{"formula": "Zr3Co8Al intermetallic", "sg": "R3m, no. 160", "case": "uniaxial strain ε = -1.2% along [0001]", "xc": "GGA-PBE", "remark": "doubtful", "magnetic moment [μ_B/atom]": 0.41}
{"formula": "V3Al9Ge (vanadium aluminum germanide)", "sg": "P6_3/mmc, no. 194", "xc": "GGA-PBE", "magnetic moment [μ_B/atom]": 0.00}